Computed values

Compound; System; Functional; Quadrupole coupling eQVzz/h of ²⁵Mg [MHz]; Field-gradient asymmetry η; Net spin on the atom (in its Voronoi cell) [electrons]; Net s spin on the atom (in its PAW sphere) [electrons]; Net p spin on the atom (in its PAW sphere) [electrons]; Net d spin on the atom (in its PAW sphere) [electrons]
aluminum nitride; Al-site Ti complexed with Al-site Mg (Ti_Al–Mg_Al), charge +1, spin 1/2, about Cs symmetry, nucleus: Mg with 4 N at 1.98 to 2.21 Å, part of the defect, 2.21 Å from the atom with the most spin; HSE06 hybrid DFT; 19.7; 0.38; 0.027; -0.003; 0.008; 0.005